First-principles data

Q: What does Stillinger-Weber (force field) give for Cd3HgZn3Se7 [R3m] (remark: without LO-TO splitting)?
A: The highest optical phonon frequency at Γ is 319 1/cm.

Task: estimate the PET-OMAD-S (machine-learned potential) result for Ga2AlP2As [#44] (remark: without LO-TO splitting).
Answer: highest optical phonon frequency at Γ 419 1/cm

Q: What does rVV10 give for BiN2F5 [#71] (+1.2% shear, axes [010] and [100]) (remark: doubtful: the differences between the cells may be largely numerical noise or rounding; without LO-TO splitting)?
A: The highest optical phonon frequency at Γ is 2320 1/cm.

Task: estimate the MACE-MPA-0 (machine-learned potential) result for CuGeNO [#59] (remark: doubtful: it relaxed to a cell whose proportions differ from the given one's by over 8%; without LO-TO splitting).
Answer: highest optical phonon frequency at Γ 854 1/cm